First-principles data

Crystal & Symmetry & Case & Functional & Result \\
\hline
Li2FeO3 & C2/m & -2% biaxial strain in the (001) plane & PBEsol & largest Li–ligand distance in the first coordination shell 2.101 Å; strain along the (001) plane normal 1.041 % \\
Co2Li3NiO6 & C2/m & biaxially strained by +0.8% in the (001) plane & PBEsol & largest Li–ligand distance in the first coordination shell 2.250 Å; strain along the (001) plane normal -0.639 % \\
Li4P4SiSn & Amm2 & at p = 6 GPa & PBEsol & largest Li–ligand distance in the first coordination shell 2.510 Å; relative change in volume ΔV/V_0 -10.45 % \\
Ag2AsLi2Sb3Sn2 & Fmm2 & biaxially strained by -0.8% in the (100) plane & PBE & largest Li–ligand distance in the first coordination shell 3.383 Å; strain along the (100) plane normal 0.770 % \\
wurtz-stannite CdLi2S4Sn & - & biaxially strained by +2.4% in the (001) plane & PBEsol & largest Li–ligand distance in the first coordination shell 2.492 Å; strain along the (001) plane normal -1.790 % \\
Cl4Li2Mn & Fmmm & biaxially strained by +3% in the (001) plane & PBE & largest Li–ligand distance in the first coordination shell 2.650 Å; strain along the (001) plane normal -2.634 % \\
Ag3Li3Sn2 & Pmm2 & - & PBE & largest Li–ligand distance in the first coordination shell 3.081 Å \\
BLiO2 & P21/c & -2.25% [001] uniaxial strain & PBEsol & largest Li–ligand distance in the first coordination shell 1.980 Å; average strain perpendicular to the loading direction 0.069 % \\
RbLiF2 & C2/c & +1% uniaxial strain along [100] & PBEsol & largest Li–ligand distance in the first coordination shell 1.880 Å; average strain perpendicular to the loading direction -0.264 % \\
AlLiNb2O6 & Pmm2 & - & r²SCAN & largest Li–ligand distance in the first coordination shell 2.261 Å \\
LiNbO3 & Pna21 & - & PBEsol & largest Li–ligand distance in the first coordination shell 2.464 Å \\
monoclinic Li2O3Zr & C2/c & biaxially strained by +3% in the (001) plane & PBE & largest Li–ligand distance in the first coordination shell 2.540 Å; strain along the (001) plane normal -1.261 % \\
CLi & Immm & biaxially strained by -0.75% in the (100) plane & PBE & largest Li–ligand distance in the first coordination shell 2.545 Å; strain along the (100) plane normal 0.240 % \\
Li2O3Si & Cmc21 & biaxially strained by -0.8% in the (100) plane & LDA & largest Li–ligand distance in the first coordination shell 2.082 Å; strain along the (100) plane normal 0.566 % \\
beta-Li3O4P & Pmn21 & +2.4% [001] uniaxial strain & PBE & largest Li–ligand distance in the first coordination shell 2.048 Å; average strain perpendicular to the loading direction -0.460 % \\
AsLiO5V & Pnma & +0.75% [100] uniaxial strain & PBE & largest Li–ligand distance in the first coordination shell 2.253 Å; average strain perpendicular to the loading direction -0.184 % \\
H4Li3Na & Pmmm & biaxially strained by +0.75% in the (100) plane & PBE & largest Li–ligand distance in the first coordination shell 2.205 Å; strain along the (100) plane normal -0.136 % \\